{"compound": "Si2Te3S", "space_group": "Cm", "method": "r²SCAN+D4", "hole effective mass (harmonic mean over directions) [m_e]": 1.431}
{"compound": "CaS3", "space_group": "Aea2", "method": "WC", "hole effective mass (harmonic mean over directions) [m_e]": 0.616}
{"compound": "Cs2MgPbCl6", "space_group": "Fm-3m, No. 225", "method": "DFT-PBEsol", "hole effective mass (harmonic mean over directions) [m_e]": 1.431, "shear modulus (VRH average) [GPa]": 13.61, "modulus of elasticity (Hill average) [GPa]": 35.47, "second-order elastic constant C11 [GPa]": 60.62, "second-order elastic constant C12 [GPa]": 14.73}
{"compound": "Ba2HFCl2", "space_group": "P-4m2, No. 115", "method": "TPSS", "remark": "doubtful", "hole effective mass (harmonic mean over directions) [m_e]": 4.048}
{"compound": "Ba4Po3Te", "space_group": "Pm-3m", "method": "LDA (VWN)", "hole effective mass (harmonic mean over directions) [m_e]": 0.307}
{"compound": "Al2Ge2O7", "space_group": "C2/m, No. 12", "method": "DFT (LDA)", "remark": "doubtful", "hole effective mass (harmonic mean over directions) [m_e]": 1.767}
{"compound": "Ag2AcScSe4", "space_group": "P2/m, No. 10", "method": "r²SCAN+SOC", "hole effective mass (harmonic mean over directions) [m_e]": 0.331}
{"compound": "Ba3BN3", "space_group": "P4/mmm, No. 123", "method": "DFT-r2SCAN", "remark": "doubtful", "hole effective mass (harmonic mean over directions) [m_e]": 0.574}